DFT results

PBEsol run on TiVO3 (R3c), neutral Va_O center, supercell size: 40 atoms, reference: pure elements finished: energy of formation = 5.77 eV
DD-r2SCANH run on Na2H4NiSe2O10 (P-1), Cl_O center (site 4 of 5), substitution level 1/20 finished: calculated electronic gap between occupied and empty levels = 3.654 eV, total spin moment per cell = 5 μB, maximum local spin moment = 1.831 μB
SevenNet-0 (machine-learned potential) run on Nb2RhCo2 (P4/mbm), (100)-oriented surface, film thickness 6.7 Å finished: surface energy = 2.02 J/m^2
r2SCAN run on ordered Sr0.5Ca0.5Ag (Pmma) finished: length of lattice vector a = 4.699 angstrom, unit-cell parameter b = 4.276 angstrom, cell length c = 11.64 angstrom
r2SCAN+rVV10 run on Mo2STe3 (P-6m2) finished: calculated electronic gap between occupied and empty levels = 0.000 eV
PBEsol run on CaMgSb (I4/mmm), (100)-oriented surface, film thickness 4.4 Å finished: calculated bandgap = 0.24 eV
r2SCAN run on Fe2Co3Ge (P-3m1) (remark: doubtful: it includes the strain energy of another functional's geometry) finished: enthalpy of formation = -0.21 eV atom⁻¹
LDA run on CrIrGa2 (Fm-3m), (110)-oriented surface, film thickness 8.5 Å finished: magnetic moment = 0.81 μ_B/atom
HSE06 run on LaNi2SnP (P4/nmm), (100)-oriented surface, film thickness 8.5 Å finished: calculated bandgap = 0.00 eV
PBEsol run on CeCu2Si2, (100) film, about 8 Å thick, with Nd for the outermost Ce finished: avg. NN distance r_NN = 2.472 angstrom, separation of the outermost nuclei along the surface normal = 6.193 angstrom, distance from a substituent to the closest unsubstituted atom of the slab = 3.086 angstrom
PBEsol+SOC run on CrRh3 (Pm-3m), (311)-oriented surface, film thickness 4.5 Å finished: electronic DOS in a window of about ±0.2 eV centered on the Fermi energy = 1.233 states/eV per atom, maximum local spin moment = 1.025 μB, highest atom-resolved orbital moment m_L in absolute value = 0.016 μB
r2SCAN+D3(BJ) run on NbSn2Se3S3 (Cm) finished: atomic volume = 24.1 Å^3/atom
r2SCAN run on CaLa3Fe4O12 (Pm), neutral O vacancy (site 5 of 8), 40-atom cell finished: largest displacement of a host atom = 0.198 angstrom
MS-B86bl run on Mg2Pt5AsP (P4mm) finished: atomic volume = 15.9 Å^3/atom
HSE06 run on AcCd2BiO6 (R3), Au_Cd center (site 2 of 2), substitution level 1/6 (remark: doubtful) finished: calculated largest gap near E_F = 1.405 eV
r2SCAN+SOC run on Ca2Pd4Ga3Sb (P-4m2), neutral Ca_Pd center (site 1 of 3), supercell size: 30 atoms finished: electronic DOS in a window of about ±0.4 eV centered on the Fermi energy = 0.419 states/eV per atom